When HfN (Fm-3m) is measured, the formation enthalpy is -88.2 kcal/mol (B1, 298 K).
Task: estimate the PW91 result for B1 HfN.
Answer: formation energy from the elements -1.76 eV/atom

Task: estimate the DFT-LDA result for ScAlN₂ (P3m1, #156) (at 9 GPa).
Answer: calculated smallest direct gap 3.193 eV